First-principles data

compound & case & theory & remark & isotropic ²⁷Al hyperfine coupling a [MHz] & axial ²⁷Al hyperfine coupling b (A∥ = a + 2b) [MHz] \\
\hline
2H-aluminum nitride & substitutional cobalt on the aluminum site, charge 0, spin 2, about Cs symmetry, nucleus: Al with 4 N at 1.89 to 1.91 Å, 3.06 Å from the atom with the most spin & DD-PBE0 on HSE06 geometries & the isotropic part lacks core polarization & 3.34 & 0.87 \\